DFT results

BaRh2Zn3 [No. 191] by r2SCAN meta-GGA → ⟨V_Bader⟩(Ba) 25.1 Å³, ⟨V_Bader⟩(Rh) 20.5 Å³, ⟨V_Bader⟩(Zn) 15.7 Å³
Ca4SnBi2 [No. 12] by r2SCAN+rVV10 → formation energy -0.86 eV/atom
PdAl2Cl8 [No. 14] by r2SCAN+rVV10 → stiffness coefficient c46 1.0 GPa
AcAgHg2F8 [No. 119] by r2SCAN meta-GGA → average volume per atom 15.5 Å³/atom